{"compound": "monoclinic arsenic triselenide", "system": "-2% strain applied along the [001] axis", "method": "r²SCAN+rVV10", "strain energy [meV/atom]": 2.572, "σ (uniaxial, tension positive) [GPa]": -1.557}
{"compound": "orthorhombic hafnium germanate (HfGeO4)", "space_group": "#65", "system": "under biaxial strain of +2% in the (001) plane", "method": "rMS-RPBEl", "strain energy [meV/atom]": 7.729, "average in-plane stress (σ_xx + σ_yy)/2 (tensile > 0) [GPa]": 6.177}
{"compound": "zinc-blende BP", "space_group": "F-43m", "system": "-1.6% uniaxial strain along [001]", "method": "PET-MAD-S 1.6 (machine-learned potential)", "strain energy [meV/atom]": 2.731, "σ (uniaxial, tension positive) [GPa]": -4.680}
{"compound": "tetragonal Ca4AsSeSCl", "space_group": "#119", "system": "+0.5% strain applied along the [100] axis", "method": "PBEsol", "strain energy [meV/atom]": 0.210, "σ (uniaxial, tension positive) [GPa]": 0.547}
{"compound": "tetragonal MgZn3O4", "space_group": "#121", "system": "-0.5% strain applied along the [100] axis", "method": "PBEsol", "strain energy [meV/atom]": 0.075, "σ (uniaxial, tension positive) [GPa]": -0.266}
{"compound": "TiSiC2", "space_group": "P3m1", "system": "-2% uniaxial strain along [0001]", "method": "PET-MAD-S 1.6 (machine-learned potential)", "strain energy [meV/atom]": 2.538, "σ (uniaxial, tension positive) [GPa]": -3.264}
{"compound": "rhombohedral In4GaP3Sb2", "space_group": "#160", "system": "(11-20) biaxial strain, ε_∥ = +1.6%, ε_⊥ = 0", "method": "PBEsol", "strain energy [meV/atom]": 5.611, "average in-plane stress (σ_xx + σ_yy)/2 (tensile > 0) [GPa]": 1.952}
{"compound": "tetragonal InAl2PAs2", "space_group": "#119", "system": "-3% uniaxial deformation along [110], cell otherwise fixed", "method": "PET-MAD-S 1.6 (machine-learned potential)", "strain energy [meV/atom]": 6.843, "σ (uniaxial, tension positive) [GPa]": -3.087}
{"compound": "CeSnO4", "space_group": "P4/mmm", "system": "-1.5% biaxial strain in the (001) plane", "method": "rVV10+U+SOC", "strain energy [meV/atom]": 7.366, "average in-plane stress (σ_xx + σ_yy)/2 (tensile > 0) [GPa]": -6.259}
{"compound": "hexagonal SnMgSe2", "space_group": "#186", "system": "+1.6% uniaxial deformation along [1-100], cell otherwise fixed", "method": "r²SCAN+rVV10", "strain energy [meV/atom]": 1.225, "σ (uniaxial, tension positive) [GPa]": 0.861}
{"compound": "orthorhombic Zn4SSe2Te", "space_group": "#25", "system": "+2.4% shear deformation between [100] and [010]", "method": "MS0", "strain energy [meV/atom]": 1.481, "shear stress [GPa]": 0.717}
{"compound": "monoclinic hafnium trisulfide (HfS3)", "space_group": "#11", "system": "+1% strain applied along the [100] axis", "method": "PET-OMat-S+D3(BJ) (machine-learned potential)", "strain energy [meV/atom]": 0.708, "σ (uniaxial, tension positive) [GPa]": 1.123}
{"compound": "gallium nitride (GaN)", "system": "under biaxial strain of +2% in the (11-20) plane", "method": "Tersoff (force field)", "strain energy [meV/atom]": 10.25, "average in-plane stress (σ_xx + σ_yy)/2 (tensile > 0) [GPa]": 7.097}
{"compound": "Mg2Cd3S4Se", "space_group": "Imm2", "system": "+0.75% biaxial strain in the (001) plane", "method": "PBEsol", "strain energy [meV/atom]": 0.390, "average in-plane stress (σ_xx + σ_yy)/2 (tensile > 0) [GPa]": 0.338}
{"compound": "orthorhombic InGa3AsBi3", "space_group": "#38", "system": "under biaxial strain of +1% in the (001) plane", "method": "r2SCAN", "strain energy [meV/atom]": 1.196, "average in-plane stress (σ_xx + σ_yy)/2 (tensile > 0) [GPa]": 0.623}
{"compound": "monoclinic Zn4SeS2Te", "space_group": "#8", "system": "+3.6% uniaxial deformation along [100], cell otherwise fixed", "method": "r2SCAN", "strain energy [meV/atom]": 9.867, "σ (uniaxial, tension positive) [GPa]": 3.798}